First-principles data

Task: estimate the DFT-r2SCAN result for SrMg2AlGe (space group I4mm).
Answer: formation energy -0.36 eV per atom

Q: What does DFT-r2SCAN give for Na8Ba2Bi3Sb (space group Pm) (remark: doubtful: it includes the strain energy of another functional's geometry)?
A: The formation energy is -0.71 eV per atom.

Q: What does SevenNet-0+D3(BJ) (machine-learned potential) give for Al4CdSe7 (space group C2/c)?
A: The formation energy is -0.75 eV per atom.

Q: What does DFT-HSE06 give for TaSi3C4 (space group Amm2) (remark: doubtful: it includes the strain energy of another functional's geometry)?
A: The formation energy is 0.03 eV per atom.

Task: estimate the rev-vdW-DF2 result for PtSn2VS8 (space group P-3m1) (ferromagnetically ordered).
Answer: formation energy -0.57 eV per atom

Q: What does optPBE-vdW give for ZrMn2P2 (space group I4/mmm)?
A: The formation energy is -0.81 eV per atom.

Task: estimate the DFT-HSE06 result for Ru2MoNb3 (space group P4/mmm) (remark: doubtful: it includes the strain energy of another functional's geometry).
Answer: formation energy -0.36 eV per atom

Task: estimate the DFT-PBEsol result for PtPd5Co6Fe4 (space group P-1) (remark: doubtful: the cells may differ in a second way, such as a distortion that only some of them made, so their differences needn't come from the stated change).
Answer: formation energy 0.07 eV per atom

Q: What does optB88-vdW give for Sn4Fe (space group P4/mcc) (remark: doubtful: it includes the strain energy of another functional's geometry)?
A: The formation energy is 0.06 eV per atom.

Task: estimate the MACE-MPA-0 (machine-learned potential) result for Sn2Co3 (space group P4/mmm).
Answer: formation energy 0.16 eV per atom
In experiments on Sn2Co3 (NiAs type, P63/mmc), the formation enthalpy is -56.4 kJ/mol (298 K).

Q: What does r2SCAN+rVV10 give for K2Ga2O2TeS (space group Pmm2) (remark: doubtful: it includes the strain energy of another functional's geometry)?
A: The formation energy is -1.25 eV per atom.

Task: estimate the AM05 result for SiSn (space group I-4m2) (remark: doubtful: it includes the strain energy of another functional's geometry).
Answer: formation energy 0.29 eV per atom